DFT results

crystal, space group, case, functional, remark, result
CdCN2, R-3m, -2.4% (0001) biaxial strain, r2SCAN, doubtful, direction-averaged hole mass m_h (harmonic mean) 0.837 m_e
LiAgCrO4, I-4, -, PBEsol, -, single-crystal elastic constant C33 64.67 GPa; single-crystal elastic constant C44 15.82 GPa; Poisson's ratio (Hill) 0.379; aggregate compressional wave velocity V_P 3.969 km/s; transverse acoustic velocity v_T in polycrystalline form 1.751 km/s; Debye temperature from elastic wave velocities 242.5 K